Computed values

- rock-salt tantalum(IV) carbide, (001) single crystal, transport along [110], fully diffuse surface scattering (p = 0): r2SCAN + a Boltzmann size-effect model (remark: not checked against measurements; its bulk resistivity comes from a calculation that missed its lab check; the phonons aren't converged) square-wire resistivity at 295 K and 5 nm linewidth 34.6 μΩ-cm, square-wire resistivity at 295 K and 10 nm linewidth 27.3 μΩ-cm, square-wire resistivity at 295 K and 20 nm linewidth 23.9 μΩ-cm